We ran hybrid DFT (HSE06) on Ca4N2S in Cmcm, No. 63 and found that its p-type Fermi surface complexity factor calculated with the HSE06 hybrid functional is 2.0, its hole mass mh along the lowest-mass direction with the HSE06 hybrid functional is 0.54 m₀, its largest principal hole effective mass (HSE06) is 5.54 m₀, its minimum same-k energy spacing between the topmost valence band and the next near the valence band maximum in HSE06 is 0.00 eV, its assured HSE06 complexity factor for holes is 2.0 and its assured DOS mass md* for holes from HSE06 is 2.14 m₀.
We ran r²SCAN+rVV10 on Au(001) on BaF2(111) (fluorite structure) and found that its interfacial distance is 2.59 Å.
We ran r²SCAN+rVV10 on Im-3m Na(110) on Fm-3m RbI(100), fit 3 (remark: this method failed a lab check: work of separation) and found that its ideal work of separation is 0.148 J m-2.
When copper germanium sulfide (010) [Cc] covered by gallium antimonide (110) [F-43m] is calculated with r²SCAN+rVV10, the ideal work of separation is 0.747 J m-2, the shortest nearest-neighbour distance across the interface is 2.30 Å and the interface dipole is -0.854 eV.
We ran r²SCAN+rVV10 on Zr2N2S(0001) [P6_3/mmc] covered by titanium diselenide (0001) [P-3m1] (remark: this method failed a lab check: work of separation) and found that its ideal work of separation is 0.635 J m-2.
When indium phosphide (111)A [F-43m] covered by ferric oxide (0001) [R-3c], lattice match 2 is calculated with r²SCAN+rVV10, the ideal work of separation is 1.41 J m-2, the shortest nearest-neighbour distance across the interface is 2.28 Å and the interface dipole is -1.50 eV.
We ran r²SCAN+rVV10 on barium oxide (100) [Fm-3m] covered by zinc germanium phosphide (100) [I-42d] and found that its ideal work of separation is 1.08 J m-2, its shortest nearest-neighbour distance across the interface is 1.83 Å and its interface dipole is 2.80 eV.
We ran r²SCAN+rVV10 on a bilayer with ZnPS3 on top of tin monosulfide and found that its interface binding energy is 15.2 meV/Å^2, its interlayer distance is 3.47 Å and its interface dipole is -0.0680 eV.
When Ru(0001) on BaO-ended BaZrO3(001) (cubic perovskite structure) is calculated with r²SCAN+rVV10 with HSE06 band edges, the Schottky barrier height for electrons is 2.50 eV.
When CuZn(110) on Mo-ended MoC(0001) (tungsten carbide structure) is calculated with r²SCAN+rVV10, the ideal work of separation is 3.77 J m-2, the work of adhesion (lesser of the work of separation and twice the metal surface energy) is 3.23 J m-2, the wetting angle θ is 0 deg and the interfacial distance is 2.20 Å.
We ran r²SCAN+rVV10 on bismuth germanate (100) [I-43d] covered by germanium monosulfide (001) [Pnma] and found that its ideal work of separation is 0.757 J m-2, its shortest nearest-neighbour distance across the interface is 1.84 Å and its interface dipole is -0.399 eV.
We ran r²SCAN+rVV10 with HSE06 band edges on the tantalum(100) [Im-3m]/copper aluminum oxide (01-12) [R-3m] interface (remark: this method failed a lab check: a barrier's change between two metals on one substrate) and found that its Schottky barrier height for electrons is 1.39 eV and its Schottky barrier height for holes is 2.11 eV.
We ran hybrid DFT (HSE06) on ordered GeTe0.8Se0.2 in I4/mmm, No. 139 and found that its calculated direct band gap is 0.36 eV and its calculated band gap with SOC is 0.21 eV.
We ran r²SCAN+rVV10 with HSE06 band edges on WSi2N4 on ZrSSe (remark: this method failed a lab check: barrier for holes) and found that its hole barrier from the bottom layer into the top layer is -0.645 eV.
When the lanthanum lead germanide La8PbGe5 in I-4, No. 82 is calculated with DFT (r2SCAN), the mass per unit volume is 6.54 g/cc, the energy relative to the most stable decomposition products is 12 meV atom⁻¹, the crystal binding energy relative to isolated atoms is 4.77 eV/atom and the DOS(EF) is 0.03 per eV per atom.
When the strontium bismuth tantalate (100) [Cmc2_1]/CZTS(100) [I-4] heterointerface is calculated with r²SCAN+rVV10 with HSE06 band edges, the hole barrier from the film into the substrate is -2.38 eV and the electron barrier from the substrate into the film is 0.0229 eV.
We ran r²SCAN+rVV10 with HSE06 band edges on Pm-3m Ba3SnO(110) on Imma Ca3GeO(121) (remark: this method failed a lab check: a barrier's change between two metals on one substrate) and found that its Schottky barrier height for electrons is 0.622 eV and its Schottky barrier height for holes is -0.0128 eV.
When the gallium(010)–lanthanum scandate (001) (orthorhombic perovskite structure) interface is calculated with r²SCAN+rVV10, the interfacial distance is 1.77 Å.
We ran r²SCAN+rVV10 on calcium sulfide (100) [Fm-3m] covered by hafnium(0001) [P6_3/mmc] and found that its shortest nearest-neighbour distance across the interface is 2.63 Å and its interface dipole is 2.07 eV.
We ran r²SCAN+rVV10 with HSE06 band edges on monolayer WSi2N4 on Ag(100) (remark: this method failed a lab check: a barrier's change between two contacts, against spectra) and found that its Schottky barrier height for electrons is 0.642 eV and its Schottky barrier height for holes is 2.05 eV.
We ran r²SCAN+rVV10 on Ag2BaGeS4(100) [I-42m] covered by platinum(110) [Fm-3m] and found that its shortest nearest-neighbour distance across the interface is 2.27 Å and its interface dipole is 0.320 eV.
We ran r²SCAN+rVV10 with HSE06 band edges on the Sr2PdO3(001) [Immm]/gallium arsenide (110) [F-43m] heterointerface, lattice match 3 and found that its hole barrier from the film into the substrate is 0.420 eV and its electron barrier from the substrate into the film is 1.14 eV.
When hafnium pentatelluride (010) [Cmcm] covered by aluminum(110) [Fm-3m] is calculated with r²SCAN+rVV10, the ideal work of separation is 0.452 J m-2, the shortest nearest-neighbour distance across the interface is 2.69 Å and the work function difference (film minus the substrate) is -0.426 eV.
When the junction between AlAsP (P content 75%) and aluminum arsenide, coherently strained to (001)-oriented GaAs is calculated with HSE06 + spin-orbit coupling, the electron barrier from the first layer into the second layer is 0.348 eV, the hole barrier from the first layer into the second layer is -0.247 eV, the calculated Eg(first layer) is 1.87 eV and the calculated Eg(second layer) is 1.97 eV.